Calculated properties

formula	symmetry	case	method	remark	result
Co3 Ge4 Ru1 Y2	P-4m2, No. 115	-	PBEsol+SOC	-	maximum atom-resolved spin moment 0.467 μB; maximum absolute site-resolved orbital moment m_orb 0.023 μB
C1 Er2 F2	P-3m1, No. 164	-	r2SCAN meta-GGA	-	maximum atom-resolved spin moment 2.788 μB
Br2 Hg1 Mn1	C2/m, No. 12	-	r2SCAN meta-GGA	-	maximum atom-resolved spin moment 4.474 μB
barium vanadium sulfide (BaVS3)	Pm-3m, No. 221	at 2 GPa	GGA-PBEsol	doubtful	maximum atom-resolved spin moment 0.289 μB